First-principles data

r2SCAN+rVV10 gives ordered Sn₀.₅Ge₀.₅Te₀.₅S₀.₅ (No. 160) a magnetic moment per atom of 0.00 Bohr magnetons per atom.

r2SCAN gives ordered Mg₀.₅Hg₀.₂₅Cd₀.₂₅S (No. 121) a magnetic moment per atom of 0.00 Bohr magnetons per atom.

r2SCAN+rVV10 gives CsNaY₃(O₂)F₉ (No. 38) a magnetic moment per atom of 0.00 Bohr magnetons per atom.

r2SCAN+rVV10 gives AgIn (No. 63) a magnetic moment per atom of 0.00 Bohr magnetons per atom.

r2SCAN+U gives RaCu₂O₄ (No. 65) a magnetic moment per atom of 0.00 Bohr magnetons per atom.

r2SCAN+rVV10 gives CdHfN₂ (No. 166) a magnetic moment per atom of 0.00 Bohr magnetons per atom.

r2SCANh predicts that LaPSe3 (P21/m) has a magnetic moment per atom of 0.00 Bohr magnetons per atom.

r2SCAN+rVV10 predicts that LuAgMg₂S₄ (No. 65) has a magnetic moment per atom of 0.00 Bohr magnetons per atom.

r2SCAN predicts that BeGa₂O₄ (No. 148) has a magnetic moment per atom of 0.00 Bohr magnetons per atom.

r2SCAN predicts that KOCN (potassium cyanate) (No. 160) has a magnetic moment per atom of 0.00 Bohr magnetons per atom.

r2SCAN gives MgTa₂O₄ (No. 60) a magnetic moment per atom of 0.00 Bohr magnetons per atom.

r2SCAN+rVV10 gives Ga3AlSb2As2 (P-4m2) a magnetic moment per atom of 0.00 Bohr magnetons per atom.

r2SCAN gives Be4B (I4/m) a magnetic moment per atom of 0.00 Bohr magnetons per atom.

HSE06+D3 gives ordered W₀.₅Mo₀.₅Se₂ (No. 187) a magnetic moment per atom of 0.00 Bohr magnetons per atom.

r2SCAN gives TlSc₂PS₂ (No. 164) a magnetic moment per atom of 0.00 Bohr magnetons per atom.

vdW-DF-cx predicts that IrTe₂ (iridium ditelluride) (No. 10) has a magnetic moment per atom of 0.00 Bohr magnetons per atom.

HSE06 predicts that Tm₂SnS₅ (No. 44) (remark: 4f moments left out) has a magnetic moment per atom of 0.00 Bohr magnetons per atom.

r2SCAN predicts that CuBe₂BS₄ (No. 121) has a magnetic moment per atom of 0.00 Bohr magnetons per atom.

r2SCAN+rVV10 predicts that Hf₄NbIrBi₂ (No. 140) has a magnetic moment per atom of 0.00 Bohr magnetons per atom.

HSE06 gives Mg6Ge2C3 (C2/m) a magnetic moment per atom of 0.00 Bohr magnetons per atom.

HSE06 predicts that CuSi₂O₅ (No. 62) (remark: the magnetic order is undecided) has a magnetic moment per atom of 0.12 Bohr magnetons per atom.

r2SCAN predicts that BaMgCdBiSb (No. 10) has a magnetic moment per atom of 0.00 Bohr magnetons per atom.

r2SCAN predicts that Ni₃MnO₇ (No. 2) (remark: the magnetic order is undecided) has a magnetic moment per atom of 0.09 Bohr magnetons per atom.

r2SCANh predicts that HfO2 (P21/c) has a magnetic moment per atom of 0.00 Bohr magnetons per atom.

r2SCAN gives ordered PdSe₀.₅S₁.₅ (No. 4) a magnetic moment per atom of 0.00 Bohr magnetons per atom.

r2SCAN+rVV10 gives KBaCu₂Sb₂ (No. 99) a magnetic moment per atom of 0.00 Bohr magnetons per atom.

r2SCAN gives Sc₂H₂S (No. 194) a magnetic moment per atom of 0.00 Bohr magnetons per atom.

r2SCAN gives Ba₄Pt₅Cd (No. 12) a magnetic moment per atom of 0.00 Bohr magnetons per atom.

r2SCAN+rVV10 gives Ag₂SnTe₃ (No. 36) a magnetic moment per atom of 0.00 Bohr magnetons per atom.

r2SCAN gives Sr₅Ge₂N₆ (No. 15) a magnetic moment per atom of 0.00 Bohr magnetons per atom.

r2SCAN predicts that Sc₂TiN₃ (No. 71) has a magnetic moment per atom of 0.00 Bohr magnetons per atom.

HSE06 predicts that ordered PbSn₀.₅Ge₀.₅Te₂ (No. 8) has a magnetic moment per atom of 0.00 Bohr magnetons per atom.